{"formula": "In8Ga2AsPSb8", "sg": "C222", "xc": "MACE-MPA-0 (machine-learned potential)", "remark": "without LO-TO splitting", "maximum zone-center phonon frequency (no LO-TO splitting) [cm-1]": 278}